First-principles data

When substitutional Sc on the Al site (Sc_Al) in alpha-aluminum fluoride in R-3c is calculated with DD-RSH-CAM (remark: less sure for a partly filled d or f shell; the host's gap may be too wide), the (0/1-) acceptor level above the valence band is 13.44 eV and the (0/1-) acceptor level below the conduction band is 2.09 eV.